Simulation summary

indium nitride (InN), niobium substitutional on indium (NbIn) by r2SCAN => distance from the Nb atom to its nearest neighbour, N (charge +2) 1.97 Å, displacement of the Nb atom from the lattice site (charge +2) 0.00 Å